Computed values

Q: What does r2SCAN give for a (114) slab of tetragonal LaVO4 (I4_1/a)?
A: The surface formation energy is 0.8 J m⁻².

Task: estimate the r2SCAN result for monoclinic Ho2Te4O11 (C2/c).
Answer: ΔH_f -2.0 eV per atom

Task: estimate the r2SCAN+U result for LaBiO3 (C2/m).
Answer: bulk modulus K 46 GPa

Q: What does r2SCAN give for rhombohedral ordered Na2Sn0.25Ge1.75O3 (R3)?
A: The hydrogenic acceptor ionization energy E_A is 21.2 meV, the acceptor Bohr radius is 26.9 angstrom, the ionisation energy of a hydrogen-like donor is 68.3 meV, the orbit radius of a donor electron in the hydrogenic model is 8.1 angstrom and the static dielectric constant for point-charge screening is 12.6.